{"formula": "beta-Si3N4", "case": "phosphorus–vacancy complex (P_{Si}–V_{N}), charge +1, spin 1/2, on the N site with 3 Si at a mean 1.74 Å, about C1 symmetry, nucleus: N with 1 P at 1.68 Å and 2 Si at 1.75 to 1.77 Å, 1.68 Å from the atom with the most spin", "xc": "r2SCAN on HSE06 geometries", "remark": "this charge is never the stable one", "quadrupole coupling eQVzz/h of ¹⁴N [MHz]": -2.99, "net spin on the atom (in its Voronoi cell) [electrons]": 0.044}
{"formula": "wurtzite AlN", "sg": "P63mc", "case": "interstitial N, charge 0, spin 1/2, about Cs symmetry, nucleus: N with 4 Al at 1.86 to 1.91 Å, 2.8 Å from the atom with the most spin, mean of 2 alike", "xc": "r2SCAN on HSE06 geometries", "quadrupole coupling eQVzz/h of ¹⁴N [MHz]": -0.49, "net spin on the atom (in its Voronoi cell) [electrons]": 0.017}
{"formula": "GaN", "case": "substitutional zinc on the gallium site, charge 0, spin 1/2, about Cs symmetry, nucleus: N with 3 Ga at 1.94 to 1.95 Å and 1 Zn at 2.15 Å, with the most spin", "xc": "r2SCAN on HSE06 geometries", "quadrupole coupling eQVzz/h of ¹⁴N [MHz]": 1.23, "net spin on the atom (in its Voronoi cell) [electrons]": 0.267}